First-principles data

ordered PbHf0.5Zr0.5O3 in P4mm was studied in DFT-PBEsol, where its calculated energy gap equals 2.1 eV. HfSiC2 in P3m1 was studied in DFT-PBEsol, where its volume equals 13 A^3/atom.